crystal  system  theory  remark  result
OH-terminated m-ZrO2(-111) (4.5 bridging OH nm⁻²)  Si atom (in C4H13N2Si; bonded to H and 2 N, and to O of the surface) of the adsorbed product of the step O-H* + SiH(NMe2)3 → O-SiH(NMe2)2* + HNMe2, surface concentration Γ = 0.75 nm⁻²  r2SCAN+rVV10  the product may have lower forms  bond distance R(Si–H) 1.48 Å; length of the shortest silicon–nitrogen bond 1.71 Å; length of the longest silicon–nitrogen bond 1.80 Å; adsorbate–substrate bond distance d(Si–O) 1.60 Å; height along the surface normal, measured from the adsorbate-free slab's topmost heavy atom 1.3 Å
diffusion of the pair of substitutional Al and a vacancy on Ta sites along the (10-11) twin boundary in WC-type TaN  -  RPBE  not checked against measurements; not relaxed in its magnetic state  minimum migration barrier over directions, relative to the bulk value -0.62 eV; migration barrier in the easiest direction minus the bulk's, plus the segregation energy -2.31 eV
a-InGaO (In:Ga = 1:5)  Ga atom (bonded to 4 O at 1.82 to 1.92 Å), melt-quench model no. 4, without defects  r2SCAN  such values missed their lab check; a learned potential made the glass  ⁷¹Ga quadrupolar coupling constant C_Q 24.6 MHz; η_Q 0.68
bare C54-TiSi2(001)  surface Si atom (bonded to H, Si and 4 Ti, and to Al of the adsorbate; 0.1 Å above the adsorbate-free surface's top heavy atom) beside reacted AlHMe2 (split into C2H6Al (on Si and Ti) and H (on Si and Ti)), coverage 0.64 per nm²  RPBE ΔSCF on r2SCAN+rVV10 geometries  its lab check passed, but had no case like this; the thin slab distorts; the surface is metastable, as it has a lower form; other products may be lower  binding energy of the Si 2p3/2 photoemission line (zero at the Fermi level, calibrated using one measured line) 99.33 eV; ΔBE(Si 2p3/2) vs. the substrate peak 0.25 eV
S in place of one Si atom in the top plane of the Si/Ti-terminated Ti5Si3(0001) surface  -  rev-vdW-DF2  this method missed its lab check on pure metals  S-for-Si substitutional energy with μ(S) = E(H2S, gas) − E(H2, gas) and μ(Si) = E(solid Si) per atom -2.27 eV
2×1-reconstructed Ge(100) with SH and H sharing each dimer and no alternation of the SH side along the row  reaction S-H* + InMe3 → S-InMe2* + CH4 (first ligand exchange), periodic surface cell, 1.28 nm²  ωB97M-V//r2SCAN+rVV10 with a CCSD(T) cluster correction  r2SCAN+rVV10 missed its lab check on barriers  E_a (relative to the adsorbed state) 0.82 eV; ΔE‡ measured from the infinitely separated reactants 0.06 eV; reverse reaction barrier relative to the adsorbed product state 2.36 eV; overall activation energy, largest rise from any state to a later one, with desorption included 0.82 eV
monoclinic Ga2O3  (C_O + Fe_Ga) complex, charge +3, spin 2, on the Ga site with 6 O at a mean 2.00 Å and the O site with 3 Ga at a mean 1.87 Å, about Cs symmetry, nucleus: Ga with 4 O at 1.79 to 1.92 Å, 2.8 Å from the atom with the most spin, mean of 2 alike  PBEsol on HSE06 geometries  the isotropic part lacks core polarization  A_iso(⁶⁹Ga) 2.86 MHz; b(⁶⁹Ga) (axial hf term, A∥ = a + 2b) 0.73 MHz
amorphous 1:4:1 indium-gallium-zinc oxide  Ga atom (bonded to 4 O at 1.83 to 1.95 Å) (the 2nd highest in coupling of 3 such), melt-quench model no. 7, without defects  HSE06 on r2SCAN geometries  such values missed their lab check; a learned potential made the glass  ⁷¹Ga quadrupolar coupling constant C_Q 20.0 MHz